Task: estimate the r2SCAN result for a Zn atom (bonded to 4 O; 2.80 Å from the defect) at an O vacancy holding one H (charge +1; as H on metal; the missing O was bonded to 1 In and 3 Zn; nearest metals Zn at 1.9 Å, Zn at 2.0 Å, In at 2.0 Å, Zn at 2.8 Å and Zn at 3.3 Å) in InGaZnO4 in the amorphous state (remark: such values missed their lab check; a learned potential made the glass; includes a lasting rearrangement of the glass).
Answer: quadrupole coupling C_Q of ⁶⁷Zn -16.5 MHz and field-gradient asymmetry η 0.77

Task: estimate the r2SCAN with semicore states result for a Zn atom (bonded to 4 O at 1.90 to 2.01 Å) in amorphous InGaZnO_x (In/Ga/Zn molar ratio 5/1/6) (quenched sample no. 2, free of defects) (remark: such values missed their lab check; a learned potential made the glass).
Answer: quadrupole coupling C_Q of ⁶⁷Zn 15.5 MHz

Task: estimate the HSE06 on r2SCAN geometries result for a Zn atom (bonded to 5 O; to 4 O without the defect; 2.35 Å from the defect) at interstitial H (charge +1; as a hydroxyl; nearest metals Zn at 2.3 Å, Ga at 2.4 Å, Zn at 2.9 Å, Zn at 3.0 Å and In at 3.0 Å) in amorphous InGaZnO_x (In/Ga/Zn molar ratio 2/1/1) (remark: such values missed their lab check; a learned potential made the glass; the structure isn't a minimum in HSE06).
Answer: quadrupole coupling C_Q of ⁶⁷Zn 16.1 MHz

Q: What does r2SCAN give for a Zn atom (bonded to 4 O; 3.86 Å from the defect) at an O vacancy holding two H (charge 0; as two H on metals; the missing O was bonded to 1 In, 1 Ga and 2 Zn; nearest metals Ga at 1.9 Å, Zn at 2.1 Å, Zn at 2.1 Å, In at 2.4 Å and Zn at 3.3 Å) in amorphous InGaZnO_x (In/Ga/Zn molar ratio 2/1/3) (remark: such values missed their lab check; a learned potential made the glass)?
A: The quadrupole coupling C_Q of ⁶⁷Zn is 25.1 MHz and the field-gradient asymmetry η is 0.43.